Calculated properties

LDA (VWN) predicts that O(N) (next to 3 Hf and 3 Ti) in rhombohedral HfZrTi2N4 (R-3m, No. 166) (25% O) has a density of states within about 0.4 eV of the Fermi level of 0.416 states/eV per atom.